r2SCAN meta-GGA run on Mg8RhPd2 [Immm, no. 71] finished: EFG Vzz (Rh) = -3.63 ×10²¹ V/m², (Vxx − Vyy)/Vzz at the Rh site = 0.29, EFG Vzz (Pd) = -1.78 ×10²¹ V/m², (Vxx − Vyy)/Vzz at the Pd site = 0.86, Pd quadrupolar coupling constant CQ (absolute value) = 28.5 MHz, frequency of the uppermost Pd NQR line = 7.71 MHz
r²SCAN+U run on Ca2Cr2O7 [P-1, no. 2] finished: magnetization M = 0.2 μB/atom